Calculated properties

* product complex of the gas-phase ligand exchange Ni(acac)2 + AlH(CH3)2 → NiH(acac) + Al(acac)(CH3)2, triplet; acac: acetylacetonate: ωB97X-D3(BJ) Ni–O distance (bond broken in the reaction) 2.04 Å, Mayer bond order of the reaction's scissile Ni–O bond 0.55, Al–H distance (bond broken in the reaction) 3.57 Å, Mayer bond order of the reaction's scissile Al–H bond 0.00, Ni–H distance (bond formed in the reaction) 1.56 Å, Mayer bond order of the new Ni–H bond made by the reaction 0.90